With r²SCAN, we obtain for K2BeSi4O10 in #14 an electrons per atom (filled shells, K 3p) of 6.0, a band centre from the valence band top (filled shells, K 3p) of -11.15 eV, an electrons per atom (filled shells, Si 3p) of 0.9, a band centre from the valence band top (filled shells, Si 3p) of -4.58 eV, an electrons per atom (filled shells, O 2p) of 5.2 and a band centre from the valence band top (filled shells, O 2p) of -2.67 eV.
Calculations on Cu10Te4S13 in #8 with r²SCAN yield a volume of 20.2 Å³/atom.
With r²SCAN, we obtain for the 119Sn Mössbauer spectrum of La4Ag3Sn in I4/mmm an isomer shift against CaSnO3 or SnO2 (Sn) of 1.94 mm/s, a quadrupole splitting (Sn) of 0.16 mm/s, a field gradient Vzz (Sn) of -1.95 ×10²¹ V/m² and a field gradient's asymmetry (Sn) of 0.00.
With r²SCAN, we obtain for Ba2AmOsO6 in Fm-3m a field gradient Vzz (Ba) of -0.84 ×10²¹ V/m², a field gradient's asymmetry (Ba) of 0.00, a quadrupole coupling size (Ba) of 4.77 MHz, a highest NQR line (Ba) of 2.38 MHz, a field gradient Vzz (O) of 5.32 ×10²¹ V/m² and a field gradient's asymmetry (O) of 0.00.
Calculations on Ba2Ga5Sn3 in #15 with r²SCAN yield a formation energy of -0.45 eV/atom.
Calculations on Cs2K2TiO4 in #121 with r2SCAN+rVV10 yield a nearest neighbours (Ti–O) of 1.83 Å, a nearest neighbours (K–O) of 2.61 Å and a nearest neighbours (Cs–O) of 2.88 Å.
Calculations on Ba3SnSb2O9 in P-3m1 with r²SCAN yield a mean Bader basin volume (Ba) of 22.5 Å³, a mean Bader basin volume (Sn) of 10.3 Å³, a mean Bader basin volume (Sb) of 11.2 Å³ and a mean Bader basin volume (O) of 13.6 Å³.
Calculations on La4SiBi2 in #122 with r2SCAN+rVV10 (remark: metallic, and in good metals electrons carry most of the heat) yield a bulk over shear modulus of 1.74, a longitudinal sound speed of 3.46 km/s, a transverse sound speed of 1.97 km/s, a mean sound speed of 2.19 km/s, a Debye temperature of 205 K and a minimum lattice thermal conductivity of 0.41 W/(m K).
With r2SCAN+rVV10, we obtain for PbSn2As2 in R-3m a formation energy of -0.10 eV/atom.
Calculations on Ba2AlGe in #38 with r²SCAN yield an absorption of a small sphere in water (400 to 700 nm) of 15 μm²/μm³ and an absorption of a small sphere in water (700 to 1350 nm) of 4.8 μm²/μm³.
Calculations on HfTaSe4 in #12 with r2SCAN+rVV10 (remark: metallic, and in good metals electrons carry most of the heat) yield a bulk over shear modulus of 1.40, a longitudinal sound speed of 3.13 km/s, a transverse sound speed of 1.89 km/s, a mean sound speed of 2.09 km/s, a Debye temperature of 217 K and a minimum lattice thermal conductivity of 0.47 W/(m K).
Calculations on Hg2V3Br8 in #12 with r2SCAN+U+rVV10 yield a net spin moment (with spin-orbit coupling) of 7.01 μB per formula unit.
With r2SCAN+rVV10, we obtain for the 193Ir Mössbauer resonance in Ra5IrBr5 in #12 an isomer shift against Ir metal (Ir) of 2.35 mm/s.
With r2SCAN+rVV10, we obtain for LaInS2 in R3m an energy above hull of 167 meV/atom, a cohesive energy of 4.85 eV/atom and a density of 4.60 g/cm³.
Calculations on Bi4MnTe7 in C2/m with r2SCAN+rVV10 yield a band centre from the valence band top (filled shells, Te 5s) of -10.65 eV, an electrons per atom (filled shells, Te 5p) of 4.5 and a band centre from the valence band top (filled shells, Te 5p) of -2.18 eV.
With r2SCAN+U, we obtain for NiP2O7 in #4 a field gradient Vzz (Ni) of -2.55 ×10²¹ V/m², a field gradient's asymmetry (Ni) of 0.79, a quadrupole coupling size (Ni) of 9.98 MHz and a highest NQR line (Ni) of 5.48 MHz.
Calculations on Rb2PbUSe4 in P2/m with r2SCAN+rVV10 yield a nearest neighbours (U–Se) of 2.80 Å, a nearest neighbours (Pb–Se) of 3.06 Å and a nearest neighbours (Rb–Se) of 3.34 Å.
Calculations on CuRuO4 in #14 with r2SCAN+U yield a net magnetic moment of 0.11 μB/atom.
Calculations on HfTi2Zn9 in #166 with r²SCAN yield a volume of 14.9 Å³/atom.
Calculations on Y5ZnIn4 in #123 with r²SCAN yield a shear modulus of 30.5 GPa, a Young's modulus of 78.8 GPa, a Poisson ratio of 0.29, a density of 6.27 g/cm³, a hydrostatic bulk modulus of 63.1 GPa and a universal anisotropy index of 2.4.
Calculations on NaLuP2S6 in #2 with r2SCAN shifted to the HSE06 gap yield an onset of direct absorption at 1 per μm of 3.80 eV, a computed onset above band gap of 0.23 eV, an onset of direct absorption at 10 per μm of 4.23 eV, a direct absorption at 589 nm of 0.00 per μm and an efficiency of an ideal solar cell 0.5 μm thick by direct absorption of 0.4 %.
With r²SCAN, we obtain for Rb3MoH7 in #42 a hole mass (along b) of 21 m_e and a hole mass (along a) of 22 m_e.
Calculations on Ca2InGa6 in P-3m1 with r²SCAN yield a shear modulus of 22.6 GPa, a Young's modulus of 59.8 GPa, a Poisson ratio of 0.32, a density of 5.47 g/cm³, a hydrostatic bulk modulus of 56.4 GPa and a universal anisotropy index of 1.4.
With r²SCAN, we obtain for TbYV2O8 in #119 a mean Bader basin volume (Tb) of 13.3 Å³, a mean Bader basin volume (Y) of 12.0 Å³, a mean Bader basin volume (V) of 7.4 Å³ and a mean Bader basin volume (O) of 15.0 Å³.